Calculated properties

1. InGeSbO6 (P42nm), at 600 K: DFT-r2SCAN heat-carrier mean free path (median) 24 nm, median group velocity vg of the heat carriers 3.7 km s⁻¹, thermal-conductivity-weighted median phonon lifetime 5.8 ps